First-principles data

Task: estimate the DFT (r2SCAN) result for BeHgTe2 (No. 122).
Answer: density ρ 6.85 g/cm³, decomposition energy (negative if stable) 19 meV/atom and atomization energy per atom 2.51 eV/atom

Task: estimate the DFT (r2SCAN) result for Cs2KMg2F7 (I4/mmm).
Answer: density ρ 4.22 g/cm³, decomposition energy (negative if stable) 8 meV/atom and atomization energy per atom 4.41 eV/atom

Task: estimate the DFT (r2SCAN) result for Al2TeS2 (No. 109).
Answer: density ρ 3.17 g/cm³, decomposition energy (negative if stable) -18 meV/atom and atomization energy per atom 4.11 eV/atom

Q: What does r2SCAN+rVV10 give for SrY2Te4 (P2/m)?
A: The density ρ is 5.06 g/cm³, the decomposition energy (negative if stable) is 17 meV/atom and the atomization energy per atom is 4.72 eV/atom.

Experiment gives BaF2 (Fm-3m) a density of 4.89 g/cm³ (printed as specific gravity).
Task: estimate the r2SCAN+U result for frankdicksonite (BaF2).
Answer: density ρ 4.90 g/cm³

As measured, In2S3 (I41/amd) has a cohesive energy of 3.45 eV per atom (heats of formation). As measured, In2S3 (β, I41/amd) has a density of 4.613 g/cm³ (single crystal).
Q: What does r2SCAN+rVV10 give for In2S3 (No. 44)?
A: The density ρ is 4.18 g/cm³ and the atomization energy per atom is 3.61 eV/atom.

Q: What does DFT (r2SCAN) give for Co5Al (P-62m)?
A: The density ρ is 8.03 g/cm³, the decomposition energy (negative if stable) is 104 meV/atom, the atomization energy per atom is 4.61 eV/atom and the total density of states (TDOS) at E_F is 0.53 per eV per atom.

Q: What does DFT (PBEsol) give for Cu8Rh (No. 139)?
A: The density ρ is 9.72 g/cm³, the decomposition energy (negative if stable) is 16 meV/atom and the total density of states (TDOS) at E_F is 0.42 per eV per atom.

Task: estimate the DFT (r2SCAN) result for CdMgO2 (No. 141).
Answer: density ρ 6.17 g/cm³, decomposition energy (negative if stable) 88 meV/atom and atomization energy per atom 4.14 eV/atom

Task: estimate the DFT (r2SCAN) result for Li3TbAs2 (P-3m1).
Answer: density ρ 5.20 g/cm³ and decomposition energy (negative if stable) -5 meV/atom

Task: estimate the r2SCAN+U result for CoRaF6 (No. 166).
Answer: density ρ 5.77 g/cm³ and decomposition energy (negative if stable) -90 meV/atom

In experiments on Nb3P (P42/n), the density is 7.875 g/cm³ (X-ray).
Q: What does DFT (r2SCAN) give for Nb3P (No. 82)?
A: The density ρ is 7.80 g/cm³, the decomposition energy (negative if stable) is 28 meV/atom, the atomization energy per atom is 6.37 eV/atom and the total density of states (TDOS) at E_F is 0.65 per eV per atom.